DFT results

According to r2SCAN, Mn substituting for Al at the coincidence interface of Al-terminated θ-CuAl2(001) with Ti(0001) (1 solute per 1.08 nm², 3:15 surface unit cell match, twist angle 15°, Ti strain 0.1% and -3.6%) (remark: not checked against measurements; an idealized interface, with no sites tried inside the Ti; the partner has distorted; the host has moments that may be an artifact; the interface was relaxed in a higher electronic state) has a segregation energy from a substitutional site in bulk CuAl2 (negative if bound) (most stable site) of -0.21 eV.
According to r2SCAN, Ni substituting for Cu at the (211) twin boundary in θ-CuAl2 (solute swapped for a Cu atom 0.5 Å from the plane of the boundary, one per 0.74 nm² of boundary area) (remark: not checked against measurements) has a segregation energy from a substitutional site in bulk CuAl2 (negative if bound) of -0.07 eV.
At the r2SCAN level, Mn substituting for Al at the coincidence interface of Al-terminated θ-CuAl2(001) with O-terminated α-quartz SiO2(0001) (substituting on the most compressed Al site, one solute atom per 1.08 nm², matched at 3:5 surface cells, rotated by 15°, SiO2 strained by 3.5% and -0.4%) (remark: not checked against measurements; an idealized interface, with no sites tried inside the SiO2; the partner has distorted) shows a segregation energy from a substitutional site in bulk CuAl2 (negative if bound) of -0.02 eV.
According to PBEsol, W-for-Cu substitution at the coincidence-site-lattice interface of θ-CuAl2(001) (Al-terminated) and TaN(0001) (WC-type, Ta-terminated) (one impurity atom per 1.08 nm², near-coincidence match of 3:15 surface cells, in-plane rotation 15°, misfit accommodated by straining TaN 0.1% and -3.7%) (remark: not checked against measurements; an idealized interface, with no sites tried inside the TaN) has a segregation energy from a substitutional site in bulk CuAl2 (negative if bound) (most stable site) of -1.21 eV.